{"compound": "a-InGaZnO4 model prepared by cooling at 270 K/ps", "system": "Zn atom (bonded to 4 O; 3.35 Å from the defect) at an O vacancy holding two H (charge 0; as two H on metals; the missing O was bonded to 2 In and 2 Zn; nearest metals Zn at 1.8 Å, Zn at 2.0 Å, In at 2.2 Å, Ga at 3.4 Å and Ga at 3.5 Å)", "method": "LAK on r²SCAN geometries", "remark": "such values missed their lab check; a learned potential made the glass; includes a lasting rearrangement of the glass", "⁶⁷Zn quadrupole coupling constant (C_Q) [MHz]": 25.5}
{"compound": "amorphous 1:1:4 indium-gallium-zinc oxide", "system": "Zn atom (bonded to 4 O; 2.76 Å from the defect) at interstitial H (charge -1; as a hydroxyl; nearest metals In at 2.5 Å, Zn at 2.7 Å, Zn at 2.7 Å, Zn at 2.7 Å and Zn at 2.7 Å)", "method": "LAK on r²SCAN geometries", "remark": "such values missed their lab check; a learned potential made the glass; metals trap two of the electrons, and in HSE06 such forms are almost never as stable as charge +1; includes a lasting rearrangement of the glass", "⁶⁷Zn quadrupole coupling constant (C_Q) [MHz]": 17.0}